DFT results

HSEsol run on PtS in P42/mmc finished: net moment = 0.0 μB/atom
DFT (PBE) run on BaPS3 in P2_1/c finished: net moment = 0.0 μB/atom
r2SCAN meta-GGA run on Li3MgCd2P3 in C2/m finished: net moment = 0.0 μB/atom
r2SCAN meta-GGA run on LiMgGa2 in I4/mmm finished: net moment = 0.0 μB/atom
DFT (PBE) run on NaErCl4 in P2/c (remark: 4f moments left out) finished: net moment = 0.0 μB/atom
DFT (PBEsol) run on AgBiOI2 in P2_1/m finished: net moment = 0.0 μB/atom
DFT (PBE) run on Cs4OI2 in I4/mmm finished: net moment = 0.0 μB/atom
r2SCAN+rVV10 run on Fr2ThCdPo4 in C2 finished: net moment = 0.0 μB/atom
r2SCAN+U run on CoO(OH) in Cm finished: net moment = 0.0 μB/atom
r2SCAN meta-GGA run on CsRbTc2Cl6 in Fm-3m finished: net moment = 0.0 μB/atom
r2SCAN meta-GGA run on MoCoGa8 in Pm-3m finished: net moment = 0.0 μB/atom
r2SCAN+rVV10 run on CaMo3N6 in P6_3/mcm finished: net moment = 0.2 μB/atom
r2SCAN+rVV10 run on NaZn4As3 in Amm2 finished: net moment = 0.0 μB/atom
DFT (PBE) run on Ti3TaRe2Pd2 in P4/nmm finished: net moment = 0.0 μB/atom
r2SCAN+rVV10 run on Tl2PtSnS4 in I4/mcm finished: net moment = 0.0 μB/atom
r2SCAN meta-GGA run on Cs2InGaH4 in P2_1/m finished: net moment = 0.0 μB/atom
r2SCAN meta-GGA run on BeZn2P2 in P42/nmc finished: net moment = 0.0 μB/atom
r2SCAN meta-GGA run on Pb6Sn3S10 in I-4m2 finished: net moment = 0.0 μB/atom
r2SCAN meta-GGA run on Rb3Cr2H9 in R3m finished: net moment = 0.0 μB/atom
r2SCAN meta-GGA run on Cs2TlScF6 in R3 finished: net moment = 0.0 μB/atom
DFT (PBE) run on BaCu2Te2 in I4/mmm finished: net moment = 0.0 μB/atom
DFT (PBEsol) run on Li7Ti2Ag6 in I4/mmm finished: net moment = 0.0 μB/atom
r2SCAN meta-GGA run on orthorhombic La2CoO4 in Cmce finished: net moment = 0.0 μB/atom
r2SCAN meta-GGA run on Zr8O3 in I4/mmm finished: net moment = 0.0 μB/atom
r2SCAN+U run on MnGeO3 in Pmma finished: net moment = 0.0 μB/atom
r2SCAN meta-GGA run on Fe4BeB in P4/nbm finished: net moment = 1.6 μB/atom
HSE06 hybrid DFT run on Li4NF in R-3m finished: net moment = 0.0 μB/atom
r2SCAN meta-GGA run on BaS2O7 in P2/c finished: net moment = 0.0 μB/atom
r2SCAN+rVV10 run on orthorhombic BeSiN2 in Pna21 finished: net moment = 0.0 μB/atom
r2SCAN+U run on Na2FeTeO6 in P-31c (remark: the magnetic order is undecided) finished: net moment = 0.2 μB/atom
DFT (PBE) run on LaRh3SnS2 in R-3m finished: net moment = 0.0 μB/atom
r2SCAN meta-GGA run on PrPt6B2 in P6/mmm (remark: 4f moments left out) finished: net moment = 0.0 μB/atom